DFT results

At the DFT-r2SCAN level, Ba₃MgRe₂O₉ (barium magnesium rhenium oxide) (#164) shows a volume per atom of 13 Å³/atom.